interstitial H near the interface of Al2O3 on cation-terminated In0.5Ga0.5As(001), 0.4 Å into the amorphous Al2O3 from interface 1, the upper cation-terminated (001) face of In0.5Ga0.5As against Al2O3, bonded to 1 O at charge +1, bonded to 1 In at charge -1
functional: HISS
remark: one site in one model; one charge is only metastable; includes a wider rearrangement of the stack; not converged with the cell's size; the same calculation in HSE06 missed its lab check
thermodynamic charge transition level ε(+1/-1) referenced to the In0.5Ga0.5As valence band maximum: 1.37 eV